V2IrC (vanadium iridium carbide) in R3m was studied in HSE06, where its mean atomic volume equals 11 A^3/atom. Lu2Si2Se7 in C2/m was studied in PBEsol, where its enthalpy of formation equals -0.8 eV atom⁻¹.